Calculated properties

With r²SCAN, we obtain for VW₂C₃ (space group No. 166) an atomic volume of 9.9 Å^3/atom.

Calculations on CuTa₂S₄ (space group No. 156) with r²SCAN+rVV10 yield a ΔHf of -1.07 eV per atom.